First-principles data

formula; space group; method; remark; result
Ca2Pt2Al3Sn; Cm; r²SCAN; -; states at the Fermi level 0.36 per eV per atom
Y10C3Bi4; I4/mmm; r2SCAN+rVV10; -; "nearest neighbours (Y–C) 2.39 Å; nearest neighbours (Y–Bi) 3.21 Å"
HfCo6P4; P-6m2; r²SCAN; -; "mean Bader basin volume (Hf) 12.2 Å³; mean Bader basin volume (Co) 9.9 Å³; mean Bader basin volume (P) 13.3 Å³"
BaZnF4 (barium zinc fluoride); Cmc2_1, No. 36; r²SCAN; -; "computed least direct gap slope with log volume -1.13 eV; hydrostatic bulk modulus 57.6 GPa"
MnPtGeO6; P-31c, No. 163; r2SCAN+U; -; "field gradient Vzz (Mn) -0.039 ×10²¹ V/m²; field gradient's asymmetry (Mn) 0.00; quadrupole coupling size (Mn) 0.313 MHz; highest NQR line (Mn) 0.094 MHz; field gradient Vzz (Ge) 0.79 ×10²¹ V/m²; field gradient's asymmetry (Ge) 0.00"
KBa2ReO6; P2_1/c, No. 14; r²SCAN; -; "hole mass (along b) 3.9 m_e; hole mass (at 10° from a) 10 m_e; hole mass (at 10° from the normal to the ab plane) 20 m_e"
Er2Co3Ge5; C2/c, No. 15; r²SCAN; metallic, and in good metals electrons carry most of the heat; "bulk over shear modulus 2.00; longitudinal sound speed 4.82 km/s; transverse sound speed 2.64 km/s; mean sound speed 2.94 km/s; Debye temperature 349 K; minimum lattice thermal conductivity 0.89 W/(m K)"
K2Na2IrO4; P2_1/c, No. 14; r²SCAN; -; "elastic constant (C11) 73.5 GPa; elastic constant (C12) 33.6 GPa; elastic constant (C13) 43.8 GPa; elastic constant (C22) 77.1 GPa; elastic constant (C23) 41.8 GPa; elastic constant (C33) 72.2 GPa"
Cs6K3AlSb4; P6_3/mmc, No. 194; r2SCAN+rVV10; -; "mean Bader charge (Cs) 0.66 e; mean Bader charge (K) 0.72 e; mean Bader charge (Al) 1.38 e; mean Bader charge (Sb) -1.88 e"
Ba2Y3Te6; C2/m, No. 12; r2SCAN+rVV10; -; "elastic constant (C11) 68.1 GPa; elastic constant (C12) 19.1 GPa; elastic constant (C13) 26.6 GPa; elastic constant (C22) 68.0 GPa; elastic constant (C23) 26.5 GPa; elastic constant (C33) 60.3 GPa"
C16H12N2O6Zn; P-1, No. 2; r2SCAN+rVV10; -; "energy above hull 225 meV/atom; cohesive energy 5.20 eV/atom; density 1.74 g/cm³"
ZnIBr2; P1, No. 1; r2SCAN+rVV10; -; volume 32.9 Å³ per atom
simonite TlHgAs3S6; -; r²SCAN; -; distance to the next valence band 0.00 eV
C4H7LiO2; P2_1/c, No. 14; r2SCAN+rVV10; -; "gap slope with pressure 22.6 meV/GPa; computed gap slope with log volume -0.28 eV; computed least direct gap slope with log volume -0.30 eV; hydrostatic bulk modulus 12.6 GPa"
BiVO4; Cmcm; HSE06; -; computed band gap 3.22 eV
C14H18BrF2NO3; P2_1, No. 4; r2SCAN+rVV10; -; energy of formation -0.34 eV per atom